- intermetallic NiAg$_{4}$Sn (C2/m): r2SCAN average volume per atom 17.0 A^3/atom
- VGe2 (I4/mmm): r2SCAN+D3(BJ)-ATM DOS within ~0.2 eV of E$_{F}$ 0.402 states/eV per atom, average v$_{F}$ 5.231 10⁵ m/s
- Ba$_{2}$MgN$_{6}$C$_{6}$O$_{6}$ (R-3): r2SCAN ΔE$_{f}$ -1.36 eV atom⁻¹
- intermetallic Ni$_{5}$AuSn$_{6}$ (R-3), -1.5% equibiaxial strain in (0001): HSE06 DOS within ~0.4 eV of E$_{F}$ 0.364 states/eV per atom, ΔE vs. the undeformed cell 3.731 meV/atom, avg. in-plane stress (+ = tension) -1.888 GPa
- intermetallic Ti$_{2}$PtPd (Cmmm): optB88-vdW average volume per atom 15.5 A^3/atom
- Sn3Sb2Se6 (P-31m): HSEsol+SOC calculated band-gap energy 0.00 eV
- FrCs3Cl4 (Cmmm): HSEsol (remark: doubtful) directional harmonic mean hole mass ⟨1/m$_{h}$*⟩⁻¹ 1.534 m₀
- Sr3FeO (Pm-3m): N12 DOS within ~0.4 eV of E$_{F}$ 1.324 states/eV per atom, spin polarization around the Fermi energy -61.33 %, largest normal-mode wavenumber at the simulation cell's Brillouin-zone center 299.1 1/cm, largest local spin magnetic moment μ$_{spin}$ 2.629 μ_B